Within HSEsol, ZrMnZnCu3 in R3m (remark: doubtful: it includes the strain energy of another functional's geometry) is found to have an energy of mixing from ZrMnZn4 and ZrMnCu4 in the F-43m structure of -53.19 meV/atom.